Computed values

Q: What does r²SCAN+D3(BJ) give for Bi₄SOSe₂Cl₄ [Cm, No. 8] (ε_[001] = +1.5%, uniaxial)?
A: The V/N is 27.3 Å³/atom.